Calculations on TiTaAl2 (space group P4/mmm, #123) with DFT-PBE yield an a of 2.836 angstrom, a cell parameter along the c axis of 8.231 angstrom, a mass density of 7.091 g/cm3 and an average nearest-neighbor distance of 2.836 angstrom. Calculations on InGaAl2N4 (space group P-42m, #111) (+1.5% equibiaxial strain in (100)) with MACE-MPA-0 (machine-learned potential) yield a strain energy of 3.853 meV per atom and an average in-plane normal stress (+ tensile, − compressive) of 3.351 GPa.